Calculated properties

NbO5P [P4/n, No. 85] | HSE06 | calculated electronic band gap: 5.03 eV
trigonal K2GeF6 | evGW0 | calculated electronic band gap: 12.21 eV
Lu3MgAs3Te [P4/nmm] | HSE06 | calculated electronic band gap: 0.00 eV
TaLu3O7 [P21/c, No. 14] | HSE06 | calculated electronic band gap: 5.34 eV
CuRbO2 [Cmcm, No. 63] | r2SCAN | calculated electronic band gap: 1.32 eV
Al3CuPN5 [C2221, No. 20] | DD-r2SCANH with spin-orbit coupling | calculated electronic band gap: 3.55 eV
Ca23GeSb8(BO3)8 [P3] | r2SCANh | calculated electronic band gap: 1.56 eV
CuAl4Ge4P7 [F-43m] | r2SCAN+rVV10 | calculated electronic band gap: 0.28 eV